Task: estimate the DFT (r2SCAN) result for Ba2Au3Sn6 (space group P-62m).
Answer: nearest neighbours (Au–Sn) 2.75 Å and nearest neighbours (Ba–Sn) 3.55 Å

Q: What does DFT (r2SCAN) give for La2YAu2 (space group P4/mbm)?
A: The nearest neighbours (La–Au) is 3.12 Å and the nearest neighbours (Y–Au) is 3.28 Å.

Task: estimate the DFT (r2SCAN) result for La2Pd2Pt6Sb (space group Amm2).
Answer: nearest neighbours (Pt–Sb) 2.47 Å, nearest neighbours (Pd–Sb) 2.53 Å, nearest neighbours (Pt–Pt) 2.69 Å and nearest neighbours (La–Pt) 2.99 Å

Task: estimate the r2SCAN+U result for Cu2Fe5(PO4)6 (space group P-1).
Answer: nearest neighbours (P–O) 1.50 Å, nearest neighbours (Fe–O) 1.86 Å and nearest neighbours (Cu–O) 1.92 Å

Task: estimate the r2SCAN+rVV10 result for C7H14ClNO2 (space group P21/m).
Answer: nearest neighbours (H–O) 1.00 Å, nearest neighbours (H–N) 1.03 Å, nearest neighbours (C–H) 1.09 Å, nearest neighbours (C–O) 1.21 Å, nearest neighbours (C–N) 1.50 Å and nearest neighbours (H–Cl) 2.01 Å

Task: estimate the DFT (r2SCAN) result for Y5Cu (space group P4/mmm).
Answer: nearest neighbours (Y–Cu) 3.02 Å and nearest neighbours (Y–Y) 3.34 Å

Task: estimate the DFT (r2SCAN) result for GdNiIn (space group P-62m).
Answer: nearest neighbours (Ni–In) 2.67 Å and nearest neighbours (Gd–Ni) 2.95 Å

Q: What does DFT (r2SCAN) give for GdAcO3 (space group Pnma)?
A: The nearest neighbours (Gd–O) is 2.29 Å and the nearest neighbours (Ac–O) is 2.47 Å.

Task: estimate the DFT (r2SCAN) result for YRh2PdGa4 (space group R-3m).
Answer: nearest neighbours (Rh–Ga) 2.54 Å, nearest neighbours (Pd–Ga) 2.60 Å and nearest neighbours (Y–Ga) 2.97 Å

Task: estimate the DFT (r2SCAN) result for Hf2Au6Ga (space group C2/m).
Answer: nearest neighbours (Au–Ga) 2.83 Å and nearest neighbours (Hf–Au) 2.85 Å

Task: estimate the DFT (r2SCAN) result for Hf2Ni3Zn2 (space group R-3m).
Answer: nearest neighbours (Ni–Zn) 2.37 Å and nearest neighbours (Hf–Ni) 2.54 Å

Task: estimate the DFT (r2SCAN) result for Cs3NaIrO4 (space group C2/c).
Answer: nearest neighbours (Ir–O) 1.92 Å, nearest neighbours (Na–O) 2.27 Å and nearest neighbours (Cs–O) 2.97 Å

Q: What does DFT (r2SCAN) give for Li2SbBS4 (space group Pmn21)?
A: The nearest neighbours (B–S) is 1.91 Å, the nearest neighbours (Li–S) is 2.43 Å and the nearest neighbours (Sb–S) is 2.46 Å.

Q: What does DFT (r2SCAN) give for Mg2CuIn3 (space group Cmcm)?
A: The nearest neighbours (Cu–In) is 2.78 Å and the nearest neighbours (Mg–Cu) is 2.87 Å.

Task: estimate the DFT (r2SCAN) result for LaSc5Rh4 (space group P4/mmm).
Answer: nearest neighbours (Sc–Rh) 2.75 Å and nearest neighbours (La–La) 3.23 Å

Q: What does r2SCAN+rVV10 give for Na2ThSnTe4 (space group P2/m)?
A: The nearest neighbours (Th–Te) is 3.10 Å, the nearest neighbours (Sn–Te) is 3.16 Å and the nearest neighbours (Na–Te) is 3.22 Å.